Calculated properties

β-Ga2O3:Si (C2/m) with [Si] = 3.2×10²¹ cm⁻³ (8.33% of the Ga sites), periodic array of neutral dopants, site beside 4 O, at the undoped r2SCAN lattice, no spin-orbit coupling by LAK on r²SCAN geometries (remark: the same calculation in HSE06 missed its lab check) => theoretical shift in bandgap energy from the undoped to the doped crystal (host-like band edges) -0.035 eV
reaction Mo((CH3)3CN)2(N(CH3)2)2(NH2)* → Mo((CH3)3CN)2(N(CH3)2)2* + NH2* on Mo/N-terminated β-Mo2N(001) by harmonic transition-state theory on rev-vdW-DF2 (remark: this method missed its lab check on barriers) => base-10 logarithm of the forward reaction rate constant in s⁻¹ at 200 °C 9.4, base-10 logarithm of the forward reaction rate constant in s⁻¹ at 300 °C 10.1, base-10 logarithm of the forward reaction rate constant in s⁻¹ at 400 °C 10.6, log10 of the reverse rate coefficient in s⁻¹ per surface site at 300 °C, for unit coverages of the reacting species -0.5
wurtzite AlN with Ca on 16.7% of the cation sites and Zr on 16.7% of the cation sites, (0001) film at -1% biaxial strain, one quasi-random Al32Ca8Zr8N48 cell by r²SCAN+rVV10 => average effective coordination number of Al 3.9, average first-shell bond length of Al 1.905 Å, average effective coordination number of Ca 4.0, average first-shell bond length of Ca 2.271 Å, average effective coordination number of Zr 3.9, average first-shell bond length of Zr 2.061 Å
hydrogenated amorphous silicon carbonitride (SiCN:H) with 21% H (modelled as Si46N32C26H28), one Cl2 molecule, at one cell's lowest site, centred 1.57 Å from the nearest atom of the undisturbed glass, closest contact Cl to N 2.03 Å, at rest by r²SCAN+rVV10 (remark: the glass is a bond-switching model; for the intact gas, which may also react with the glass; the gas is partly an ion, which semilocal DFT favours) => QTAIM charge of the molecule -0.47 e, length of the intramolecular bond (r_intra) 2.203 Å, maximum displacement d_max of any glass atom 0.68 Å, strain energy E_strain of the host glass 1.44 eV
wurtzite-type AlN with beryllium substituted on 12.5% and zirconium on 12.5% of the cation sites, stress-free, one quasi-random Al36Be6Zr6N48 cell by r²SCAN+rVV10 (remark: this method missed its lab check; linear only in small fields; linear only in small strains; functionals disagree widely) => kt² 1.3 %
gas-phase oxygen atom transfer reaction WO2Cl2 + CO → WOCl2 + CO2 by ωB97M-V//ωB97X-D3(BJ) (remark: this method missed its lab check on activation energies; strong spin-orbit coupling is left out) => activation enthalpy ΔH‡ at 298 K for the triplet pathway from isolated reactants 295.0 kJ/mol
the reaction CHC(CF3)O* + O* → CC(CF3)O* + OH* on Ir(111) by harmonic transition-state theory on optB88-vdW//rev-vdW-DF2 (remark: the same calculation in rev-vdW-DF2 missed its lab check on barriers) => log10 of the forward rate constant in s⁻¹ at 200 °C, per site at unit coverages -2.2, log10 of the forward rate constant in s⁻¹ at 300 °C, per site at unit coverages 0.5, log10 of the forward rate constant in s⁻¹ at 400 °C, per site at unit coverages 2.4, log10 of the reverse rate coefficient in s⁻¹ per surface site at 300 °C, for unit coverages of the reacting species 3.8
BCl3/Si(100)-(2×1)-H (one H bonded to each dimer atom), coverage 0.85 per nm², intact by r²SCAN+rVV10 => net Bader charge of the adsorbate -0.02 e, vacuum energy level shift on adsorption 0.01 eV
isolated neutral Pd–Xe atom pair, lowest electronic state found, relative to the separate atoms by scalar-relativistic CCSD(T) (remark: not checked against measurements; less sure, as one determinant describes the pair poorly) => interaction energy at a separation of 0.8 Å 697.3 eV, interaction energy at a separation of 0.9 Å 445.9 eV
single Rh self-adatom on Rh(111) under 3% biaxial tension by r²SCAN+rVV10 (remark: not checked against measurements; functionals disagree on its spin; the slab's magnetism may be an artefact) => adatom migration barrier for hopping in the most favourable direction 0.228 eV
Al(N(CH3)2)2* + CoCl2* → Al(N(CH3)2)2Cl* + CoCl* on the Al/Co-terminated CoAl(110) surface by r²SCAN+rVV10//rev-vdW-DF2 (remark: the same calculation in rev-vdW-DF2 missed its lab check; the energy of spin polarization is rev-vdW-DF2's; may be too high, as its change with spin is borrowed; a lower minimum lies just before the saddle; the slab's lower magnetic state isn't used) => activation barrier from reactants adsorbed at infinite separation 0.62 eV
adsorbate-free α-Al2O3(0001), reaction Al* + SiBr4(g) → [1 Si in Al's place, with 1 Br adsorbed]* + AlBr3(g) at a top Al atom (originally bonded to 3 O), 1.37 nm² cell by ωB97M-V//r²SCAN+rVV10 (remark: not checked against measurements) => conversion energy ΔE_conv -1.98 eV